DFT results

compound, space group, system, method, remark, result
TaN, P-62m, "dissolved W, rich limits set by the pure elements or spontaneous vacancies, ignoring other compounds", PBEsol on r²SCAN geometries, not checked against measurements; may not be converged with the cell's size; this route is in doubt, "Q_int (equilibrium, Ta-rich, from the most stable site) 10.49 eV; Q_int (equilibrium, N-rich, from the most stable site) 13.17 eV"
Si3N4 capped with SiO2, -, N atom (bonded to 3 Si at 1.73 to 1.79 Å; 2.5 Å from the defect's centre; 3.2 Å into the amorphous Si3N4 from the interface) at interstitial O (charge -2; 2.6 Å into the amorphous Si3N4 from the interface) in a stack, HSE06 ΔSCF, atoms' shifts narrowly missed their lab check; one small model of the interface, XPS binding-energy shift of N 1s from the same atom's defect-free value -2.10 eV
α-quartz silica, -, "As(Si)-Zr(Si) pair, total magnetization (μB): 0 for q = +1, 1 for q = 0", DFT-HSE06, one charge is never the lowest (negative U); such values missed their lab check, "ΔE_rel at q = +1, initial geometry q = 0 3.03 eV; ΔE_rel at q = 0, initial geometry q = +1 2.59 eV"
"scission of the Si-O bond of SiF-O by H3PO4 in aqueous solution, at a corner of the Si6O9 prism cluster (a model of SiO2), on the edge joining its two triangular faces, with H on all other corners", -, "3 extra explicit H2O, [etchant] = 1 M, associative pathway", PBE0-D3(BJ)/SMD//B3LYP-D4, this method missed its lab check; the vibrations don't confirm a saddle, TS4 Gibbs energy ΔG referenced to the separate reactants at 25 °C (Si–O bond rupture) 65.7 kJ mol⁻¹
bare monoclinic ZrO2(-111), -, "C atom (in C12H29N3Ta; bonded to 3 H and C; C-C 1.52 Å; one of 6 alike) of reacted Ta(NtBu)(NEt2)3 (split into C12H29N3Ta (on O and Zr) and C4H10N (on Zr)), coverage 0.56 per nm²", PBEsol ΔSCF on r²SCAN+rVV10 geometries, "its lab check passed, but had no case like this; other products may be lower", "C 1s binding energy (referenced to the vacuum level of the adsorbate-free surface, calibrated to one measured line) 290.37 eV"
"reactant-side complex (gas-phase ligand exchange, TiHCl3 + AlH3 → TiH2Cl2 + AlH2Cl)", -, total electron spin 0, PBE0-D3(BJ)//ωB97X-D3(BJ), not checked against measurements, "H_rel (298 K, separated reactants as zero) -133.3 kJ mol⁻¹"
monoclinic arsenic triselenide, "P21/c, No. 14", "Cr(As), occupying the 4e lattice site, which has 3 selenium nearest neighbours at 2.42 Å on average, with atoms exchanged with the pure elemental phases", DFT-HSE06, a hybrid suits this metal reservoir poorly; not checked against measurements, formation energy with the Fermi level at midgap -0.62 eV; favoured charge state with the Fermi energy at the middle of the band gap 0.00 e; formation energy in the +1 charge state with the Fermi level at the valence band maximum -0.67 eV; formation energy in the 0 charge state with the Fermi level at the valence band maximum -0.62 eV; formation energy in the -1 charge state with the Fermi level at the valence band maximum 0.63 eV
hexagonal gallium nitride, -, "F(i)-H(i) pair, total magnetic moment 1 μB for q = +1 and 0 μB for q = 0, metastable configuration at q = 0", DFT-HSE06, the same atoms are lower as another defect, trap level E_t − E_v (+/0) 0.31 eV; trap depth E_c − E_t (+/0) 2.90 eV
supported Re_3 cluster on bare GaAs(110), -, lowest-energy 3D or upright configuration, r²SCAN+rVV10, an atom lies within the surface, "min. d(Re–Re), intracluster 2.24 angstrom; shortest interatomic distance to As in the surface 2.43 angstrom; Q_Bader of the cluster 0.25 e; net Hirshfeld spin moment of the cluster 0.6 μB; cluster adhesion energy referenced to the unrelaxed gas-phase cluster in its supported shape (positive means bound) 8.98 eV"
interstitial O near the interface of SiO2 on Si(001) subjected to 1.5% biaxial tensile strain, -, "8.3 Å into the Si from interface 1, bonded to 2 Si at charge 0, Fermi level at the VBM of Si, against O2 molecules", DFT-HSE06, one site in one model; not checked against measurements, E_f (q = 0) -2.87 eV
tungsten carbide, "P-6m2, No. 187", "freestanding 0.71 nm thick membrane with (0001) surface orientation, made, conduction along [1-100] at 300 K, ordered array of 6.8 nitrogen adatoms per nm² on the upper face of 5 atomic layers ending in tungsten on both sides", PBEsol on rescaled r²SCAN geometries, not checked against measurements, ballistic electrical conductance per unit width with a rigid -0.2 eV shift of the Fermi level 7.00 G₀/nm; ballistic electrical conductance per unit width with a rigid -0.1 eV shift of the Fermi level 6.91 G₀/nm; ballistic electrical conductance per unit width with a rigid +0.1 eV shift of the Fermi level 5.29 G₀/nm; ballistic electrical conductance per unit width with a rigid +0.2 eV shift of the Fermi level 4.04 G₀/nm
beta-Ga2O3, C2/m, "C on O's site next to Mg on Ga's site, charge +2, spin 1/2, on the O site with 3 Ga at a mean 1.91 Å and the Ga site with 6 O at a mean 2.00 Å, about C1 symmetry, nucleus: Ga with 4 O at 1.79 to 1.94 Å, 2.67 Å from the atom with the most spin", r²SCAN on HSE06 geometries, -, nuclear quadrupole coupling constant (NQCC) of gallium-69 36.8 MHz; spin density integrated over the atom's Voronoi cell 0.008 electrons